Calculated properties

AlAs (F-43m) with Sn replacing 1.56% of the Al atoms (3.4×10²⁰ cm⁻³), periodic array of neutral dopants, at the undoped r2SCAN lattice, no spin-orbit coupling by TASK on r²SCAN geometries (remark: not checked against measurements; dopant states pin the Fermi level, so the carrier count is an estimate) -> share of the conduction band edge on Sn 2.6 %, spin splitting of the conduction band edge (minority minus majority) 0.014 eV